Computed values

amorphous HfO₂ with a surface F density of 6.7 nm⁻², reaction F* + MoO2Cl2 → MoO2FCl2* (bound by one of its O in the place of that F), 1.19 nm² cell by r²SCAN+rVV10 (remark: one patch of a glass that a learned potential made; the slab has a lower form) -> transition-state Bader charge of the reacting Hf atom 2.80 e, transition-state Bader charge of the reacting F atom -0.70 e, transition-state Bader charge of the reacting Mo atom 2.62 e, transition-state Bader charge of the reacting O atom -0.99 e